Crystal	System	Theory	Remark	Desorption energy of the etch product [eV]
fluorinated m-HfO$_{2}$($\bar{1}$11) with 18.3 F/nm²	reaction Hf(dmae)* + 3 F* → Hf vacancy + HfF3(dmae)(g) (dmae = 2-dimethylaminoethoxide) at a top Hf atom (originally bonded to already come out onto the surface, 6.3 Å from its site, and has 6 F), reconstructed surface, 1.31 nm² cell	RPBE//r2SCAN+rVV10	not checked against measurements; the surface has many rebuilt forms, and lower ones may exist; the surface is metastable, as it has a lower form	-0.16
(11$\bar{2}$0) face of alpha-AlF$_{3}$	reaction Al(PMe3)* + 3 F* → Al vacancy + AlF3(PMe3)(g) at a top Al atom (originally bonded to 5 F), 1.39 nm² surface cell	ωB97M-V//r2SCAN+rVV10	not checked against measurements	4.22
fluorinated α-Al2O3(0001), with 10.2 F per nm²	reaction Al(HCOO)3* → Al vacancy + Al(HCOO)3(g) at a top Al atom (originally bonded to 3 F and 3 O), in a rebuilt form of the surface, 1.37 nm² cell	RPBE//r2SCAN+rVV10	not checked against measurements; the starting site has a lower form; the surface has many rebuilt forms, and lower ones may exist	2.54